Formula	Symmetry	Case	Theory	Remark	Result	expt.
CsGaS₂-mC16	C2/c	-	HSE06	-	minimum vertical separation between the two lowest conduction bands near the CBM (HSE06, up to 5 eV) 0.32 eV; HSE06-calculated limited DOS effective mass of electrons 0.33 mₑ	-
(NO)(AsF₆) (nitrosonium hexafluoroarsenate)	Pa-3	-	r²SCAN+rVV10	-	volumetric mass density 3.27 g/cm³; cohesive energy 3.58 eV/atom	-
Ge₄Pb₃SnTe₈	R3m	-	r²SCAN+rVV10	-	volumetric mass density 7.04 g/cm³; energy relative to competing phases 41 meV/atom; cohesive energy 3.28 eV/atom	-
OsSb₃Th	Pbcm	-	r2SCAN	with spin-orbit coupling	energy relative to competing phases 87 meV/atom	-
AsNaO₆Te	P321	-	r²SCAN+rVV10	-	net magnetization 0.00 μB/atom	-
NiPtO4	Cmmm	-	r²SCAN+U	-	calculated energy band gap 0.00 eV	-
BeCu₆NiPd	I4mm	-	r2SCAN	-	shear modulus 61 GPa; modulus of elasticity in tension 165 GPa	-
GaSSb	Pbam	-	r²SCAN+rVV10	-	shear modulus 14 GPa; modulus of elasticity in tension 36 GPa	-
NbSeZr₂	P4/nmm	-	r2SCAN	-	net magnetization 0.00 μB/atom	-
LuBiCl6	C2	gap: HSE06, wavelength: 193, period: 100, width: 30, height: 150	Meep, on PBEsol with the gap of HSE06	-	WGP extinction ratio at 193 nm 43.8 dB; wire-grid transmission for the passed polarisation at 193 nm 28 %	-
GaP (gallium phosphide)	R3m	-	r2SCAN	-	formation energy -0.52 eV/atom	GaP (cubic, F-43m): formation enthalpy -102 kJ/mol
AcN (actinium nitride)	P6₃mc	-	r2SCAN	-	net magnetization 0.00 μB/atom	-
Ti(SeO3)2	P21/c	-	r²SCAN+rVV10	-	formation energy -1.66 eV/atom	-
BeAl2HfN4	Pc	-	r2SCAN	-	shear modulus 85 GPa; modulus of elasticity in tension 220 GPa	-
Hf4CoSi	P4/mcc	-	r2SCAN	-	volumetric mass density 12.16 g/cm³; energy relative to competing phases 83 meV/atom; cohesive energy 6.26 eV/atom; density of states at the Fermi energy 0.97 per eV per atom	-
AcAuO₂	R-3m	-	r²SCANh	-	high-frequency dielectric constant 4.15; lowest Γ-point optical vibrational wavenumber 76 cm^-1; highest Γ-point phonon frequency including LO–TO splitting 648 cm^-1	-